DFT (r2SCAN) run on strontium silver telluride SrAg₂Te₂ (P3̄m1), (101̄1) surface plane, 14.2 Å film finished: surface energy = 0.22 J/m²
DFT (r2SCAN) run on CsRbBr2F12 (R-3m) finished: enthalpy of mixing ΔH_mix from the R3̄m end members CsBrF₆ and RbBrF₆ = 1.511 meV atom⁻¹
OFR2 run on thallium rhenium bromide Tl₂ReBr₆ (C2/m), tellurium on the bromine site (TeBr) (site 1 of 2), 1 in 24 (remark: not the ground state) finished: M_tot per cell = 11 μ_B, maximum spin magnetic moment on a single atom = 2.325 μ_B
HSE06+D3 run on ZrICl (C2/m), sheet, 1 layer finished: ionization energy = 4.59 eV
r2SCAN+rVV10 run on Na₃Ba₃SbBi₂ (P31m), rubidium on the barium site (RbBa), 1 in 9 finished: substitution energy E_sub = 1.89 eV
SCAN run on Co₂NiGa intermetallic (P4/mmm) finished: density of states N(E) averaged over approximately EF ± 0.4 eV = 0.706 states/eV per atom, spin polarization P close to the Fermi level = -60.68 %, maximum spin magnetic moment on a single atom = 1.630 μ_B
SevenNet-0 (machine-learned potential) run on Ru₄CuAl₅ intermetallic (P4/m) finished: formation energy per atom = -0.67 eV per atom
DFT (PBEsol) run on Ru₂PtNi intermetallic (R3m) finished: formation energy per atom = 0.05 eV per atom
DFT (r2SCAN) run on hcp elemental magnesium (remark: doubtful: the k-mesh, or the interpolation on it, may be too coarse) finished: cell parameter a = 3.182 Å, c = 5.108 Å; vs measured: a = 3.202 Å (hexagonal)
TM run on Ba₂HfOS₃ (010) surface (Immm), 5.0 Å film finished: EA = 2.02 eV
DFT (PBEsol) run on Ta₂Ni₃ intermetallic (P4/nmm), hafnium on the tantalum site (HfTa) (10-fold site), 1 in 16 finished: density of states N(E) averaged over approximately EF ± 0.4 eV = 0.509 states/eV per atom
MS-B86bl run on perovskite SrIrO₃ (100) surface (Pnma), 11.2 Å film (remark: doubtful: it includes the strain energy of another functional's geometry) finished: surface energy = 0.99 J/m²